DFT results

Crystal & Case & Theory & Remark & Isotropic ¹¹⁵In hyperfine coupling [MHz] & Principal ¹¹⁵In hyperfine value (smallest in size) [MHz] & Principal ¹¹⁵In hyperfine value (middle in size) [MHz] & Principal ¹¹⁵In hyperfine value (largest in size) [MHz] \\
\hline
low-density a-InGaZnO$_{4}$ (ρ = 5.53 g/cm³) & In atom (neighbours O at 2.07, 2.07, 2.08 and 2.10 Å; nearest metal Zn at 3.09 Å; 2.3 Å from the defect) at an O vacancy with one H 3.2 Å away (charge 0; as H on metal; the missing O was bonded to 3 In and 1 Ga; the metals nearest to the vacant site are In at 1.9 Å, Zn at 2.1 Å, In at 2.3 Å, Ga at 3.0 Å and Ga at 3.5 Å) & r²SCAN & not checked against measurements; a learned potential made the glass; this method's Ga and In couplings were 30 to 70% too small in two measured radicals; the isotropic part lacks core polarization; this form is never the stable one in HSE06 & 489 & 481 & 482 & 504 \\